{"formula": "hexagonal delafossite CuScO2", "case": "Au_Sc defect, 1/8 substitution", "xc": "PBEsol", "remark": "doubtful: the moment doesn't fit the electron count, so bands are partly filled on this k-mesh", "net spin moment of the cell [μB]": 1.625, "largest spin moment on one atom [μB]": 0.568}
{"formula": "MgSiO3 post-perovskite", "sg": "Cmcm", "case": "Rh substituting for Mg, 1 in 12", "xc": "vdW-DF-cx", "net spin moment of the cell [μB]": 1, "largest spin moment on one atom [μB]": 0.738}
{"formula": "MnNa2SiSe4", "sg": "P-4", "case": "neutral Mn_Na defect (site 1 of 3), 32 atoms per supercell", "xc": "r²SCAN", "remark": "doubtful: the moment doesn't fit the electron count, so bands are partly filled on this k-mesh", "net spin moment of the cell [μB]": 4.287, "largest spin moment on one atom [μB]": 4.382}
{"formula": "AlIn3P3Sb", "sg": "Pm", "case": "neutral Sb_i defect, 32 atoms per supercell", "xc": "MGGAC", "net spin moment of the cell [μB]": 1, "largest spin moment on one atom [μB]": 0.207}
{"formula": "InTl2ScBr6", "sg": "R3", "case": "neutral Sc_Tl defect (site 2 of 2), 30 atoms per supercell", "xc": "SOGGA11", "net spin moment of the cell [μB]": 2, "largest spin moment on one atom [μB]": 0.613}
{"formula": "Cs2ZrO3 (cesium zirconate)", "sg": "Cmcm", "case": "neutral V_Cs defect, 36 atoms per supercell", "xc": "vdW-DF2", "net spin moment of the cell [μB]": 0.997, "largest spin moment on one atom [μB]": 0.062}
{"formula": "ferroelectric LiTaO3", "sg": "R3c", "case": "Ru substituting for Li, 1 in 8", "xc": "r²SCAN", "remark": "doubtful", "net spin moment of the cell [μB]": 0.408, "largest spin moment on one atom [μB]": 0.127}
{"formula": "Zn2MgO3", "sg": "P3m1", "case": "Ag_Zn defect (site 4 of 4), 1/16 substitution", "xc": "r2SCAN+rVV10", "net spin moment of the cell [μB]": 1, "largest spin moment on one atom [μB]": 0.273}
{"formula": "hexagonal La2O3", "sg": "P-3m1", "case": "Si substituting for O (6-fold site), 11.1% Si", "xc": "optB88-vdW", "net spin moment of the cell [μB]": 2, "largest spin moment on one atom [μB]": 1.234}
{"formula": "CrZnLa2O6", "sg": "R-3", "case": "Sb_Zn defect, 1/4 substitution", "xc": "PBEsol", "net spin moment of the cell [μB]": 11, "largest spin moment on one atom [μB]": 2.220}
{"formula": "Y3PO3", "sg": "P-1", "case": "neutral V_P defect, 28 atoms per supercell", "xc": "PBEsol", "net spin moment of the cell [μB]": 0.998, "largest spin moment on one atom [μB]": 0.033}
{"formula": "FeAlF6", "sg": "P-31c", "case": "neutral Al vacancy, 48-atom cell", "xc": "r2SCAN+rVV10", "net spin moment of the cell [μB]": 27, "largest spin moment on one atom [μB]": 3.670}